According to DFT-r2SCAN, orthorhombic Mo<sub>3</sub>W<sub>3</sub>Ir<sub>4</sub>Ni<sub>2</sub> (space group Imm2) has a density of 16.63 g/cm³, a mean distance to the nearest neighbour of 2.680 Å, a lattice constant a of 2.749 Å, a lattice constant b of 26.25 Å, a lattice constant c of 4.776 Å and a mean distance from Mo to its 12 nearest neighbours of 2.730 Å.
At the DFT-r2SCAN level, orthorhombic Ti<sub>3</sub>Rh<sub>2</sub>Cu<sub>2</sub>Al (space group Pmm2) shows a density of states within about 0.4 eV of the Fermi level of 0.831 states/eV per atom.